DFT results

formula & case & functional & remark & result \\
\hline
La$_{2}$Si$_{2}$O$_{7}$ with an amorphous structure & reaction La-O + HF → La-F + H-O of one molecule with one La-O bond, at one 2.38 Å bond picked for a low transition state, with the attacked La bonded to 6 O, and the leaving O to 1 Si and 2 La at angles of 105° and 138° to the bond, in the product & r²SCAN+rVV10 & a learned potential made the glass; other bonds change too; the molecule falls apart with no barrier; the attacked bond doesn't fully break & distance from the attacked La to the leaving O 2.58 Å; distance from the attacked La to the molecule's F 2.71 Å; distance from the molecule's F to the transferred H 2.31 Å; distance from the leaving O to the transferred H 1.03 Å \\
LaAlO$_{3}$ with an amorphous structure & reaction La-O + H2O → La-OH + H-O of one molecule with one La-O bond, at one 2.5 Å bond picked for a low transition state, with the attacked La bonded to 6 O, and the leaving O to 1 Al and 3 La at angles of 91°, 111° and 141° to the bond, with the molecule beside it, before it reacts & r²SCAN+rVV10 & a learned potential made the glass; other bonds change too & distance from the attacked La to the leaving O 2.99 Å; distance from the attacked La to the molecule's O 2.52 Å; distance from the molecule's O to the transferred H 1.01 Å; distance from the leaving O to the transferred H 1.69 Å \\